SnW3Se6Te2, sheet
functional: LDA
remark: doubtful
conduction band minimum below the vacuum level: 4.57 eV

SnSSe, sheet
functional: HSE06
remark: doubtful
conduction band minimum below the vacuum level: 4.77 eV

ReMoS₄, two-dimensional crystal
functional: PBE
conduction band minimum below the vacuum level: 4.34 eV

ordered BiSbTe₁.₅Se₁.₅, two-dimensional crystal, biaxially strained in plane by +1.6%
functional: PBEsol
conduction band minimum below the vacuum level: 5.12 eV